DFT results

DFT-r2SCAN run on K₃NiO₄V (space group Cmcm) finished: calculated band gap on the k-point mesh, which may exceed the true gap (0 if below 0.1 eV) = 0.00 eV
DFT-PBE run on MnRhSi (space group Pnma) finished: calculated band gap on the k-point mesh, which may exceed the true gap (0 if below 0.1 eV) = 0.00 eV
PBE+U run on SrAgNiF6 (space group P-31c) finished: calculated band gap on the k-point mesh, which may exceed the true gap (0 if below 0.1 eV) = 0.00 eV
PBE+U run on AgNi₂O₈V₂ (space group P2₁/c) finished: calculated band gap on the k-point mesh, which may exceed the true gap (0 if below 0.1 eV) = 0.17 eV
DFT-r2SCAN run on Sr4V3O10 (space group C2/m) finished: calculated band gap on the k-point mesh, which may exceed the true gap (0 if below 0.1 eV) = 0.00 eV
PBE+U run on MnO₄RbV (space group R-3) finished: calculated band gap on the k-point mesh, which may exceed the true gap (0 if below 0.1 eV) = 2.67 eV
PBE+U run on LiBVO4 (space group Pnma) finished: calculated band gap on the k-point mesh, which may exceed the true gap (0 if below 0.1 eV) = 2.58 eV
DFT-r2SCAN run on Ba₃CaO₉V₂ (space group P6₃/mmc) finished: calculated band gap on the k-point mesh, which may exceed the true gap (0 if below 0.1 eV) = 1.93 eV